Calculations on zincblende GaAs with PBEsol yield a polycrystalline shear modulus in the Voigt-Reuss-Hill approximation of 43.07 GPa, a Hill Young's modulus EH of 107.0 GPa, a C11 of 109.4 GPa, a C12 of 49.26 GPa and a C44 of 54.82 GPa. In experiments on GaAs (F-43m), the shear modulus is 48.7 GPa, the Young's modulus is 119 GPa (single crystal), the C11 is 118.1 GPa (zincblende, single crystal, pure), the C12 is 53.8 GPa (zinc blende, 300 K) and the C44 is 59.6 GPa (cubic, 298 K).
With PBEsol, we obtain for rocksalt SrSe (P = 6 GPa) a computed bandgap energy of 1.74 eV. Measurements on SrSe (NaCl type, Fm-3m) at ambient pressure find an optical gap of 3.73 eV (300 K, absorption edge).